Formula, Space group, Method, Result
Ca2PdAu, P4/mmm, r2SCAN, plasma frequency 5.41 eV; r.m.s. Fermi speed 7.79 ×10⁵ m/s; ρ0λ product 14.7 ×10⁻¹⁶ Ω m²; minimum plasma energy ħω_p 5.37 eV; ħω_p (max) 5.44 eV; resistivity scaling figure of merit ρλ for the best axis 14.1 ×10⁻¹⁶ Ω m²
Ti2NbRh, P4/mmm, r2SCAN, plasma frequency 4.88 eV; r.m.s. Fermi speed 3.73 ×10⁵ m/s; ρ0λ product 8.54 ×10⁻¹⁶ Ω m²; minimum plasma energy ħω_p 3.42 eV; ħω_p (max) 5.47 eV; resistivity scaling figure of merit ρλ for the best axis 6.98 ×10⁻¹⁶ Ω m²
intermetallic Sc₃Hf₂Zr₃, Immm, r2SCAN, plasma frequency 3.41 eV; r.m.s. Fermi speed 2.60 ×10⁵ m/s; ρ0λ product 12.3 ×10⁻¹⁶ Ω m²; minimum plasma energy ħω_p 2.96 eV; ħω_p (max) 4.03 eV; resistivity scaling figure of merit ρλ for the best axis 10.9 ×10⁻¹⁶ Ω m²
niobium silicide Nb₂Si, I4/mcm, r2SCAN, plasma frequency 3.23 eV; r.m.s. Fermi speed 3.32 ×10⁵ m/s; ρ0λ product 17.5 ×10⁻¹⁶ Ω m²; minimum plasma energy ħω_p 2.87 eV; ħω_p (max) 3.85 eV; resistivity scaling figure of merit ρλ for the best axis 13.6 ×10⁻¹⁶ Ω m²
intermetallic LiMoFeAl, F-43m, r2SCAN, plasma frequency 1.36 eV; r.m.s. Fermi speed 4.40 ×10⁵ m/s; ρ0λ product 120 ×10⁻¹⁶ Ω m²
strontium cerium titanium oxide SrCeTi₂O₆, I-42m, r2SCAN+U, plasma frequency 2.61 eV; r.m.s. Fermi speed 3.95 ×10⁵ m/s; ρ0λ product 28.7 ×10⁻¹⁶ Ω m²; minimum plasma energy ħω_p 2.47 eV; ħω_p (max) 2.87 eV; resistivity scaling figure of merit ρλ for the best axis 24.8 ×10⁻¹⁶ Ω m²
intermetallic Ir₃Zn₂, R-3m, r2SCAN, plasma frequency 5.19 eV; r.m.s. Fermi speed 6.03 ×10⁵ m/s; ρ0λ product 12.8 ×10⁻¹⁶ Ω m²; minimum plasma energy ħω_p 2.44 eV; ħω_p (max) 6.11 eV; resistivity scaling figure of merit ρλ for the best axis 9.54 ×10⁻¹⁶ Ω m²
intermetallic Ti₃Cu₄Al₂, P-3m1, r2SCAN, plasma frequency 2.10 eV; r.m.s. Fermi speed 2.75 ×10⁵ m/s; ρ0λ product 34.0 ×10⁻¹⁶ Ω m²; minimum plasma energy ħω_p 1.97 eV; ħω_p (max) 2.16 eV; resistivity scaling figure of merit ρλ for the best axis 31.7 ×10⁻¹⁶ Ω m²